Simulation summary

alpha-quartz silica (space group P3₂21, No. 154), interstitial hydrogen adjacent to a silicon vacancy, most stable geometry for each charge state; DFT-HSE06 (remark: depends on the cell's size; not checked against measurements); pressure coefficient of ε(+1/0) − E_V 95 meV/GPa; pressure coefficient of the energy separation from the (+1/0) level up to the CBM 10 meV/GPa